Computed values

| Crystal | Symmetry | Case | Theory | Remark | Result |
|---|---|---|---|---|---|
| amorphous In-Ga-O with In:Ga = 1:1 | - | O atom (bonded to 3 In and 1 Ga; 2.49 Å from the defect) at an O vacancy holding one H (charge -1; as H on metal; the missing O was bonded to 3 In and 1 Ga; nearest metals In at 1.6 Å, Ga at 1.7 Å, In at 2.4 Å, In at 2.4 Å and Ga at 3.6 Å) | r2SCAN | not checked against measurements; a learned potential made the glass; metals trap two of the electrons, and in HSE06 such forms are almost never as stable as charge +1; without the cell's charged background, about 0.2 eV higher per unit of positive charge; with the core hole its sign may differ | initial-state ΔBE(O 1s) vs. the O mean in the defect-free film 0.41 eV; O 1s binding energy shift in the initial-state approximation, relative to the same atom without the defect -0.23 eV |
| cyclo-C(CH3)CH2CH2CH2CH adsorbed on Ir(100) | - | - | RPBE//rev-vdW-DF2 | the same calculation in rev-vdW-DF2 missed its lab check | adsorption energy (negative values indicate binding) -0.21 eV; energy of formation from CH4(g) and H2(g) 5.77 eV |
| monoclinic ZrO2 | P21/c | N on O's site next to Ta on Zr's site, charge -1, spin 1/2, on the O site with 4 Zr at a mean 2.21 Å, about C1 symmetry, nucleus: Zr with 7 O at 2.05 to 2.29 Å, 3.48 Å from the atom with the most spin | r²SCAN on HSE06 geometries | hardly checked against measurements for such a metal; the isotropic part is numerically unsure by about 3 MHz; the isotropic part lacks core polarization; in a test radical the isotropic part was over 25% off the all-electron value | ⁹¹Zr isotropic hyperfine coupling constant -7.36 MHz |
| amorphous In-Ga-Zn oxide (In:Ga:Zn = 4:1:1) | - | O atom (bonded to 3 In and 1 Zn; 3.07 Å from the defect) at interstitial H (charge -1; as H on metal; nearest metals Zn at 1.7 Å, In at 1.9 Å, In at 3.1 Å, Zn at 3.2 Å and In at 3.2 Å) | LAK on r²SCAN geometries | such values missed their lab check; a learned potential made the glass; usually not the lowest form at this charge | ¹⁷O NMR quadrupolar coupling parameter C_Q -2.78 MHz |
| surface step SiCl4* → SiCl3* + Cl* on the Ni termination of δ-Ni2Si(100) (cell axes b < a < c) covered beforehand with 3.8 SiCl per nm² | - | 1.05 nm² cell | RPBE//rev-vdW-DF2 | the saddle is mainly another motion than the bond's breaking | reverse Ea relative to isolated adsorbed products 1.45 eV |
| nickel disilicide | Fm-3m, cubic | vacancy-assisted In migration, on Si's site, paired with a vacancy of Si | RPBE on r²SCAN geometries | the same calculation in r2SCAN missed its lab check; an upper bound | activation energy of diffusion at a fixed vacancy concentration 1.04 eV |
| initially bare Ge(100), with buckled dimers (p(2×2)), then modified (added F: 6.3 per nm²) | - | recoil ejection of GeF from the surface, kick along the outward normal to the group GeF as a whole, which has 3 Ge-Ge bonds to the surface and whose Ge lies 1.64 Å below the highest atom, 1.28 nm² cell at 0 K | r2SCAN | - | average Ge-Ge bond length to the surface before the kick 2.47 Å; pre-kick Ge-F bond length in the group 1.76 Å; Σq_Bader of the group before the kick 0.01 e |
| a 4-atom Sn cluster on Si(111), with one H on each top Si atom | - | lowest form found, unreacted with the surface | PBEsol | the same calculation in r2SCAN+rVV10 missed its lab check; the intact adatom is only metastable; rests on an intact structure that is metastable against reacting with the surface; the flat form isn't level | Eb = [n E_adatom/slab − E_cluster/slab − (n − 1) E_slab]/n 1.47 eV; energy required to detach a single atom from the cluster onto the bare surface as an isolated adatom 2.26 eV |